Calculated properties

HSE06 hybrid DFT predicts that the (010) surface of Zr3Ru2Si4 in C2/m (4.0 Å film) has a density of states N(E) averaged over approximately EF ± 0.2 eV of 0.516 states/eV per atom.